interstitial H near the interface of orthorhombic Hf0.5Zr0.5O2(100) on amorphous SiO2, 6.4 Å into the amorphous SiO2 from interface 1, bonded to 1 O at charge +1, bonded to 1 Si at charge -1 by r²SCAN (remark: one site in one model; a metastable level in HSE06; the H stays a proton, with its electrons on the stack's own atoms; the same calculation in HSE06 missed its lab check) -> (+1/0) charge transition level above the VBM of orthorhombic Hf0.5Zr0.5O2 3.86 eV
an O vacancy with added F near the interface of orthorhombic Hf0.5Zr0.5O2(100) on amorphous Al2O3, 0.0 Å into the amorphous Al2O3 from interface 1 by HSE06 (remark: one site in one model; the glass itself may hold the carrier; this method missed its lab check) -> (+1/-1) charge transition level above the VBM of orthorhombic Hf0.5Zr0.5O2 5.28 eV